Calculated properties

Compound & Case & Functional & Remark & Result \\
\hline
an isolated pair of neutral Co and Nb atoms & lowest electronic state found, relative to the separate atoms & scalar-relativistic MP2 & not checked against measurements; less sure, as one determinant describes the pair poorly; far from CCSD(T), as second order isn't enough & interaction potential at an internuclear distance of 1.2 Å 28.19 eV; interaction potential at an internuclear distance of 1.3 Å 12.49 eV; interaction potential at an internuclear distance of 1.5 Å -2.188 eV; interaction potential at an internuclear distance of 1.6 Å -5.246 eV; interaction potential at an internuclear distance of 1.8 Å -7.339 eV; interaction potential at an internuclear distance of 2 Å -5.433 eV \\
lanthanum–tantalum neutral-atom pair in isolation & lowest-energy state found, with respect to the isolated atoms & scalar-relativistic PBE0 & not checked against measurements & interaction potential at an internuclear distance of 0.9 Å 483.1 eV; interaction potential at an internuclear distance of 1 Å 303.3 eV \\
neon–bismuth neutral-atom pair in isolation & lowest-energy state found, with respect to the isolated atoms & scalar-relativistic PBE0 & not checked against measurements; lacks spin-orbit coupling, which matters here & interaction potential at an internuclear distance of 0.9 Å 173.1 eV; interaction potential at an internuclear distance of 1 Å 111.4 eV; interaction potential at an internuclear distance of 1.1 Å 71.23 eV; interaction potential at an internuclear distance of 1.2 Å 45.83 eV; interaction potential at an internuclear distance of 1.3 Å 29.84 eV; interaction potential at an internuclear distance of 1.4 Å 19.73 eV \\
an isolated pair of neutral O and Tl atoms & lowest electronic state found, relative to the separate atoms & scalar-relativistic ωB97M-V & not checked against measurements & interaction potential at an internuclear distance of 0.2 Å 10153.2 eV; interaction potential at an internuclear distance of 0.25 Å 6307.8 eV; interaction potential at an internuclear distance of 0.3 Å 4079.5 eV; interaction potential at an internuclear distance of 0.35 Å 2746.1 eV; interaction potential at an internuclear distance of 0.4 Å 1922.5 eV; interaction potential at an internuclear distance of 0.45 Å 1385.0 eV \\
sulfur–hafnium neutral-atom pair in isolation & lowest-energy state found, with respect to the isolated atoms & scalar-relativistic PBE0 & not checked against measurements & interaction potential at an internuclear distance of 0.6 Å 864.4 eV; interaction potential at an internuclear distance of 0.7 Å 507.5 eV; interaction potential at an internuclear distance of 0.8 Å 313.4 eV \\
an isolated pair of neutral He and Mo atoms & lowest electronic state found, relative to the separate atoms & scalar-relativistic LDA & not checked against measurements & interaction potential at an internuclear distance of 0.3 Å 760.9 eV; interaction potential at an internuclear distance of 0.35 Å 542.6 eV; interaction potential at an internuclear distance of 0.4 Å 391.8 eV; interaction potential at an internuclear distance of 0.45 Å 285.9 eV; interaction potential at an internuclear distance of 0.5 Å 211.3 eV; interaction potential at an internuclear distance of 0.6 Å 120.2 eV \\
lithium–cobalt neutral-atom pair in isolation & lowest-energy state found, with respect to the isolated atoms & scalar-relativistic MP2 & not checked against measurements; less sure, as one determinant describes the pair poorly & interaction potential at an internuclear distance of 1.2 Å 5.211 eV \\
iron–arsenic neutral-atom pair in isolation & lowest-energy state found, with respect to the isolated atoms & scalar-relativistic CCSD(T) & not checked against measurements & interaction potential at an internuclear distance of 0.4 Å 2707.1 eV; interaction potential at an internuclear distance of 0.45 Å 1878.6 eV; interaction potential at an internuclear distance of 0.5 Å 1347.5 eV; interaction potential at an internuclear distance of 0.6 Å 757.1 eV; interaction potential at an internuclear distance of 0.7 Å 452.9 eV; interaction potential at an internuclear distance of 0.8 Å 275.3 eV \\